W4Al17 (C2/c) by r²SCAN => states at the Fermi level per eV per atom of its element (W 5d) 0.63, states at the Fermi level per eV per atom of its element (Al 3p) 0.10
Li2CePN (I4/mcm) by r²SCAN => electron mass (in the ab plane) 0.48 m_e, electron mass (along c) 11 m_e
K$_3$CeP$_2$S$_8$ (P2$_1$/c) by r2SCAN+rVV10 => net moment 0.07 μB per atom
PdTeO$_3$ (P2$_1$/m) by r2SCAN+rVV10 => elastic constant (C44) 31.1 GPa, elastic constant (C55) 30.9 GPa, elastic constant (C66) 13.9 GPa, elastic constant (C15) -2.0 GPa, elastic constant (C25) -24.7 GPa, elastic constant (C35) 18.3 GPa
Sr$_2$CrTiO$_6$ (C2/m) by HSE06 => sizes of the largest moments within atomic spheres (Cr) 1.65 μB
NiTeO$_4$ (P2/m) by r2SCAN+U+rVV10 => elastic constant (C46) -36.0 GPa
C$_3$H$_{10}$N$_{10}$O (P$\bar{1}$) by r2SCAN+rVV10 => shear modulus 8.5 GPa, Young's modulus 22.0 GPa, Poisson ratio 0.30, density 1.65 g/cm³, hydrostatic bulk modulus 14.2 GPa, universal anisotropy index 3.5
NiPd$_3$ (I4/mmm) by r²SCAN => width of hyperbolic range 0.00 eV, mean interband ε2 from 800 to 2500 nm 52
CsNaThTe$_3$ (P2$_1$/m) by r2SCAN+rVV10 => calculated least direct gap with spin-orbit coupling 1.66 eV
MgZr$_6$Zn (P4/mmm) by r²SCAN (remark: metallic, and in good metals electrons carry most of the heat) => bulk over shear modulus 1.96, longitudinal sound speed 4.88 km/s, transverse sound speed 2.69 km/s, mean sound speed 3.00 km/s, Debye temperature 321 K, minimum lattice thermal conductivity 0.74 W/(m K)
SmCoGa$_5$ (P4/mmm) by r²SCAN => absorption of a small sphere in water (400 to 700 nm) 9.5 μm²/μm³, absorption of a small sphere in water (700 to 1350 nm) 5.1 μm²/μm³
Cu$_{13}$Au$_2$ (P$\bar{1}$) by r²SCAN => volume 12.3 Å³ per atom